Simulation summary

With DFT-r2SCAN, we obtain for the (10-11) surface of MgCrO4 (space group P3121) (no spin) a surface energy of 0.42 J/m2.
With DFT-r2SCAN, we obtain for K9Hg5TlTe5 (space group I-4, No. 82) a volume of 35.4 Å³/atom.
With DFT-r2SCAN, we obtain for Ba3Bi2Al2O3 (space group R32, No. 155) a volume of 27.7 Å³/atom.
Calculations on Sr3SiO5 (space group P4/ncc, No. 130) with DFT-PBEsol yield a formation energy of -3.04 eV/atom.
With DFT-r2SCAN, we obtain for Ni3Ga4Ge3 (space group Im-3m, No. 229) a density of 7.51 g/cm³, a cohesive energy of 3.79 eV/atom and a states at Fermi level of 0.511 per eV per atom.
Calculations on NaCu4O5 (space group I4/m, No. 87) (without spin polarization) with DFT-r2SCAN yield a formation energy of -0.78 eV/atom.
With B3LYP, we obtain for LiPa3O8 (space group I4/mmm, No. 139) a formation energy of -3.81 eV/atom.
Calculations on Ni3RhPt2 (space group P4/mmm, No. 123) with DFT-r2SCAN yield a net magnetic moment of 0.74 μB/atom.